Computed values

| Compound | Space group | Method | Result |
|---|---|---|---|
| aluminum boride (AlB₂) | P6/mmm, No. 191 | r²SCAN | ωp 9.17 eV; rms Fermi velocity ⟨v_F²⟩^(1/2) 15.3 ×10⁵ m/s; λ × ρ0 9.18 ×10⁻¹⁶ Ω m²; minimum plasma frequency 8.41 eV; largest principal value of ωp 10.52 eV; resistivity–mean free path product along the best axis 6.73 ×10⁻¹⁶ Ω m² |
| Hf7AuC5 | Cmcm | r²SCAN | ωp 3.07 eV; rms Fermi velocity ⟨v_F²⟩^(1/2) 4.54 ×10⁵ m/s; λ × ρ0 25.5 ×10⁻¹⁶ Ω m²; minimum plasma frequency 1.94 eV; largest principal value of ωp 4.09 eV; resistivity–mean free path product along the best axis 15.5 ×10⁻¹⁶ Ω m² |
| palladium bismuth sulfide (Pd₃Bi₂S₂) | I2₁3, No. 199 | r²SCAN | ωp 3.40 eV; rms Fermi velocity ⟨v_F²⟩^(1/2) 6.67 ×10⁵ m/s; λ × ρ0 29.6 ×10⁻¹⁶ Ω m² |
| Bi₂Sc₄AsTe | P2/m, No. 10 | r2SCAN+rVV10 | ωp 3.36 eV; rms Fermi velocity ⟨v_F²⟩^(1/2) 5.73 ×10⁵ m/s; λ × ρ0 25.3 ×10⁻¹⁶ Ω m²; minimum plasma frequency 3.24 eV; largest principal value of ωp 3.46 eV; resistivity–mean free path product along the best axis 24.8 ×10⁻¹⁶ Ω m² |
| Nb-Al-Sn compound Nb₁₄AlSn | P4/mmm, No. 123 | r²SCAN | ωp 4.49 eV; rms Fermi velocity ⟨v_F²⟩^(1/2) 3.80 ×10⁵ m/s; λ × ρ0 9.80 ×10⁻¹⁶ Ω m²; minimum plasma frequency 4.38 eV; largest principal value of ωp 4.71 eV; resistivity–mean free path product along the best axis 9.14 ×10⁻¹⁶ Ω m² |
| hafnium nickel silicide (HfNiSi₂) | Immm, No. 71 | r²SCAN | ωp 2.63 eV; rms Fermi velocity ⟨v_F²⟩^(1/2) 2.87 ×10⁵ m/s; λ × ρ0 22.3 ×10⁻¹⁶ Ω m²; minimum plasma frequency 2.40 eV; largest principal value of ωp 2.90 eV; resistivity–mean free path product along the best axis 18.3 ×10⁻¹⁶ Ω m² |
| Ti4V3Ni5 | Amm2 | r²SCAN | ωp 1.84 eV; rms Fermi velocity ⟨v_F²⟩^(1/2) 1.31 ×10⁵ m/s; λ × ρ0 20.8 ×10⁻¹⁶ Ω m²; minimum plasma frequency 1.42 eV; largest principal value of ωp 2.12 eV; resistivity–mean free path product along the best axis 15.5 ×10⁻¹⁶ Ω m² |
| Zr2Cu2In | P42/mnm | r²SCAN | ωp 1.81 eV; rms Fermi velocity ⟨v_F²⟩^(1/2) 2.41 ×10⁵ m/s; λ × ρ0 40.7 ×10⁻¹⁶ Ω m²; minimum plasma frequency 1.77 eV; largest principal value of ωp 1.83 eV; resistivity–mean free path product along the best axis 38.5 ×10⁻¹⁶ Ω m² |
| Zr2TiIr2 | Immm | r²SCAN | ωp 3.74 eV; rms Fermi velocity ⟨v_F²⟩^(1/2) 3.26 ×10⁵ m/s; λ × ρ0 12.3 ×10⁻¹⁶ Ω m²; minimum plasma frequency 3.68 eV; largest principal value of ωp 3.84 eV; resistivity–mean free path product along the best axis 11.7 ×10⁻¹⁶ Ω m² |
| La-Al-Sn compound La₃Al₄Sn₂ | P-62m, No. 189 | r²SCAN | ωp 1.88 eV; rms Fermi velocity ⟨v_F²⟩^(1/2) 3.75 ×10⁵ m/s; λ × ρ0 57.4 ×10⁻¹⁶ Ω m²; minimum plasma frequency 1.15 eV; largest principal value of ωp 2.81 eV; resistivity–mean free path product along the best axis 28.0 ×10⁻¹⁶ Ω m² |
| Ca2Zn5Sn | Cmcm | r²SCAN | ωp 3.84 eV; rms Fermi velocity ⟨v_F²⟩^(1/2) 4.93 ×10⁵ m/s; λ × ρ0 17.5 ×10⁻¹⁶ Ω m²; minimum plasma frequency 3.31 eV; largest principal value of ωp 4.14 eV; resistivity–mean free path product along the best axis 15.6 ×10⁻¹⁶ Ω m² |
| lanthanum ruthenium tin nitride (La₂Ru₂Sn₂N) | C2/m, No. 12 | r²SCAN | ωp 2.33 eV; rms Fermi velocity ⟨v_F²⟩^(1/2) 3.01 ×10⁵ m/s; λ × ρ0 30.1 ×10⁻¹⁶ Ω m²; minimum plasma frequency 1.41 eV; largest principal value of ωp 3.06 eV; resistivity–mean free path product along the best axis 19.5 ×10⁻¹⁶ Ω m² |
| LaIn2SnTe4 | P2/m | r2SCAN+rVV10 | ωp 2.33 eV; rms Fermi velocity ⟨v_F²⟩^(1/2) 3.52 ×10⁵ m/s; λ × ρ0 36.8 ×10⁻¹⁶ Ω m²; minimum plasma frequency 1.74 eV; largest principal value of ωp 2.59 eV; resistivity–mean free path product along the best axis 32.5 ×10⁻¹⁶ Ω m² |
| Ni6Cu5Sn | Cmmm | r²SCAN | ωp 5.15 eV; rms Fermi velocity ⟨v_F²⟩^(1/2) 4.44 ×10⁵ m/s; λ × ρ0 9.01 ×10⁻¹⁶ Ω m²; minimum plasma frequency 4.86 eV; largest principal value of ωp 5.58 eV; resistivity–mean free path product along the best axis 8.10 ×10⁻¹⁶ Ω m² |
| Mg-Rh compound Mg₅Rh₃ | Cmmm, No. 65 | r²SCAN | ωp 3.71 eV; rms Fermi velocity ⟨v_F²⟩^(1/2) 6.14 ×10⁵ m/s; λ × ρ0 23.9 ×10⁻¹⁶ Ω m²; minimum plasma frequency 2.87 eV; largest principal value of ωp 4.54 eV; resistivity–mean free path product along the best axis 17.8 ×10⁻¹⁶ Ω m² |
| Mg-Ni-Pt compound Mg₄NiPt₂ | R-3m, No. 166 | r²SCAN | ωp 4.88 eV; rms Fermi velocity ⟨v_F²⟩^(1/2) 6.52 ×10⁵ m/s; λ × ρ0 14.1 ×10⁻¹⁶ Ω m²; minimum plasma frequency 4.38 eV; largest principal value of ωp 5.12 eV; resistivity–mean free path product along the best axis 13.0 ×10⁻¹⁶ Ω m² |
| lanthanum magnesium rhodium germanide (La₂MgRh₃Ge₄) | P-4m2, No. 115 | r²SCAN | ωp 3.80 eV; rms Fermi velocity ⟨v_F²⟩^(1/2) 4.26 ×10⁵ m/s; λ × ρ0 15.6 ×10⁻¹⁶ Ω m²; minimum plasma frequency 2.09 eV; largest principal value of ωp 4.41 eV; resistivity–mean free path product along the best axis 12.0 ×10⁻¹⁶ Ω m² |
| La-Ni-Ru compound La₃Ni₃Ru | C2/m, No. 12 | r²SCAN | ωp 1.85 eV; rms Fermi velocity ⟨v_F²⟩^(1/2) 1.90 ×10⁵ m/s; λ × ρ0 30.3 ×10⁻¹⁶ Ω m²; minimum plasma frequency 1.72 eV; largest principal value of ωp 1.96 eV; resistivity–mean free path product along the best axis 27.6 ×10⁻¹⁶ Ω m² |
| Ca-Rh-Ga compound CaRhGa₂ | Cmcm, No. 63 | r²SCAN | ωp 5.05 eV; rms Fermi velocity ⟨v_F²⟩^(1/2) 6.12 ×10⁵ m/s; λ × ρ0 12.7 ×10⁻¹⁶ Ω m²; minimum plasma frequency 3.50 eV; largest principal value of ωp 5.66 eV; resistivity–mean free path product along the best axis 9.88 ×10⁻¹⁶ Ω m² |
| CoPd4Zn5 | P4/mmm | r²SCAN | ωp 5.13 eV; rms Fermi velocity ⟨v_F²⟩^(1/2) 6.59 ×10⁵ m/s; λ × ρ0 13.6 ×10⁻¹⁶ Ω m²; minimum plasma frequency 4.32 eV; largest principal value of ωp 5.50 eV; resistivity–mean free path product along the best axis 11.5 ×10⁻¹⁶ Ω m² |
| Zr6RhAl2 | P-62m | r²SCAN | ωp 3.69 eV; rms Fermi velocity ⟨v_F²⟩^(1/2) 3.13 ×10⁵ m/s; λ × ρ0 12.6 ×10⁻¹⁶ Ω m²; minimum plasma frequency 2.28 eV; largest principal value of ωp 5.51 eV; resistivity–mean free path product along the best axis 6.65 ×10⁻¹⁶ Ω m² |
| Y2Ni12As7 | P-6 | r²SCAN | ωp 1.99 eV; rms Fermi velocity ⟨v_F²⟩^(1/2) 2.00 ×10⁵ m/s; λ × ρ0 27.6 ×10⁻¹⁶ Ω m²; minimum plasma frequency 1.35 eV; largest principal value of ωp 2.87 eV; resistivity–mean free path product along the best axis 14.6 ×10⁻¹⁶ Ω m² |
| Sc-Zr-Rh compound Sc₃ZrRh | C2/m, No. 12 | r²SCAN | ωp 2.62 eV; rms Fermi velocity ⟨v_F²⟩^(1/2) 2.40 ×10⁵ m/s; λ × ρ0 18.9 ×10⁻¹⁶ Ω m²; minimum plasma frequency 1.78 eV; largest principal value of ωp 3.57 eV; resistivity–mean free path product along the best axis 11.1 ×10⁻¹⁶ Ω m² |
| CaIrIn4 | Cmcm | r²SCAN | ωp 4.55 eV; rms Fermi velocity ⟨v_F²⟩^(1/2) 6.71 ×10⁵ m/s; λ × ρ0 16.8 ×10⁻¹⁶ Ω m²; minimum plasma frequency 3.81 eV; largest principal value of ωp 5.57 eV; resistivity–mean free path product along the best axis 11.3 ×10⁻¹⁶ Ω m² |